α-quartz SiO2 (P3221), Ag on Si's site, charge 0, spin 1/2, about C2 symmetry, nucleus: Si with 4 O at 1.60 to 1.62 Å, 3.6 Å from the atom with the most spin, mean of 2 alike
functional: DD-PBE0 on HSE06 geometries
remark: HSE06, which gave the structure, may spread the hole too far; the isotropic part lacks core polarization
isotropic hyperfine constant a(²⁹Si): -6.71 MHz
silicon-29 dipolar hyperfine coupling constant (A∥ − A_iso)/2: -0.45 MHz

initially bare MgO(100), after replacing 0.7 O per nm² by 2 Br each, reaction O(surface) + 2 HBr(g) → 2 Br(surface) + H2O(g), 1.41 nm² cell
functional: RPBE//r2SCAN+rVV10
remark: not checked against measurements
coverage-averaged reaction energy, 0 → this coverage: -0.46 eV